Computed values

crystal	theory	remark	minimum energy thermochemically required for the reaction at 0 K [eV]
gas-phase electron–AlOBr collision process yielding the AlBr⁺ fragment ion, a neutral O atom and 2 free electrons	r2SCAN-D4//ωB97X-D3(BJ)	not checked against measurements	13.38